Calculated properties

[r²SCAN] ordered In0.75Ga0.25P in R3m, #160: conduction-band effective mass = 0.11 m₀
[rSCAN] ordered W0.25Mo0.75C in Pmm2, #25: density of states within about 0.2 eV of the Fermi energy = 0.191 states/eV per atom
[PBE] ordered In0.5Al0.5N in P3m1, #156, +2.4% shear deformation between [1-100] and [0001]: conduction-band effective mass = 0.12 m₀
[PBE] Ba2MoWO8 in I-4: calculated energy band gap = 4.2 eV
[HSE06@PBE] Ga3Al3P5As in Pmm2, -1% uniaxial strain along [100]: calculated direct band gap = 2.152 eV
[LAK] HfZrO4 in P21/c (remark: doubtful: it includes the strain energy of another functional's geometry): heat of formation = -3.9 eV/atom
[PBEsol] ordered Cd0.5Zn0.5WO4 in P2, #3, biaxially strained by +1.6% in the (100) plane, cell otherwise fixed: energy relative to the unstrained structure = 5.177 meV atom⁻¹, average of the two in-plane principal stresses (tension taken as positive) = 4.587 GPa
[MACE-MPA-0 (machine-learned potential)] Hf1 Mg1 O8 Ta2 in P2, #3: Voigt–Reuss–Hill shear modulus = 71.26 GPa, Hill-averaged Young's modulus = 185.9 GPa, Poisson's ratio νH in the Hill approximation = 0.304, vL (polycrystal) = 5.609 km/s, S-wave velocity of the polycrystalline material = 2.975 km/s, Debye temperature from elastic constants = 433.5 K
[PBEsol] alpha-alane (aluminium hydride), (0001)-plane biaxial strain: -1.6%: min. optical phonon freq. at Γ (imag. as negative) = 282.2 1/cm
[PBE] InGaZnO4 (indium gallium zinc oxide) in R3m, #160, (0001)-plane biaxial strain: +0.8%: unit-cell edge length a = 3.383 Å, cell length c = 25.91 Å, mass per unit volume = 6.089 g/cm3, mean nearest-neighbour (NN) spacing = 2.012 Å, shortest Zn–neighbor distance in the first coordination shell = 1.999 Å, longest Zn bond length in the first coordination shell = 2.029 Å; vs observed: InGaZnO4 (amorphous): density 5.9 g/cm³ (film, X-ray reflectivity)
[PET-OMat-S (machine-learned potential)] Au4 Cu5 Sn3 in P3m1, #156: volume per atom = 17 Å^3/atom
[PET-OMAD-S (machine-learned potential)] Ag2 Cu1 Mg3 Y3 in Amm2, #38 (remark: without LO-TO splitting): highest-frequency Γ mode without LO–TO splitting = 283 1/cm
[LDA] B2 ScAg in Pm-3m, #221: bulk modulus = 102 GPa
[r²SCAN] Sc2PI in Fmmm, at 3 GPa: unit-cell edge length a = 7.347 Å, unit cell dimension b = 8.205 Å, cell length c = 11.55 Å, mass per unit volume = 4.727 g/cm3, mean nearest-neighbour (NN) spacing = 2.752 Å, average I-site bond length (4 nearest neighbors) = 2.817 Å
[PBEsol] H1 O2 Y1 in Pnma, #62, at the lattice parameters of ScHO2: calculated energy band gap = 5.3 eV
[PET-OMat-S (machine-learned potential)] Li6 Mn1 O4 in P63mc, #186: volume per atom = 10 Å^3/atom
[PBE] Nb2O5 in I4/mmm: unit-cell edge length a = 5.253 Å, cell length c = 9.619 Å, mass per unit volume = 3.326 g/cm3, mean nearest-neighbour (NN) spacing = 1.911 Å; vs observed: Nb2O5 (monoclinic): density 4.6 g/cm³
[PBE] rock-salt MgSe in Fm-3m, +0.75% uniaxial strain along [110]: calculated energy band gap = 1.7 eV; vs observed: unstrained MgSe (zinc blende, F-43m): band gap 4.05 eV (300 K)
[r²SCAN] ordered KAgSe0.5Te0.5 in P4mm, #99, +2.4% uniaxial strain parallel to [001]: volume per atom = 28 Å^3/atom
[PBE] WO3 in Pbcm: heat of formation = -2.1 eV/atom; vs observed: WO3 (P21/c): formation enthalpy -201.45 kcal/mol (298 K, yellow form)
[PET-OMat-S (machine-learned potential)] Ge1 Si2 in Cm, #8, +0.75% uniaxial strain parallel to [001]: energy relative to the unstrained structure = 0.449 meV atom⁻¹, stress along the uniaxial loading direction (positive for tension) = 0.902 GPa
[PBE] C3 Sn5 in R3m, #160, pressure: 2 GPa: density of states within about 0.2 eV of the Fermi energy = 0.341 states/eV per atom
[PBEsol] C2 Mo1 Ti1 in P4/mmm, #123, at the lattice parameters of TiZrC2: density of states within about 0.2 eV of the Fermi energy = 0.490 states/eV per atom, avg. Fermi velocity vF = 5.428 10⁵ m/s, Voigt–Reuss–Hill shear modulus = 144.4 GPa, Hill-averaged Young's modulus = 336.9 GPa, c11 = 359.4 GPa, c12 = 70.01 GPa
[PBE+D3(BJ)] ordered SnS1.25Te0.75 in Cm, #8, (100)-plane biaxial strain: +1.5%: longest S bond length in the first coordination shell = 2.697 Å, strain perpendicular to the (100) plane = -1.537 %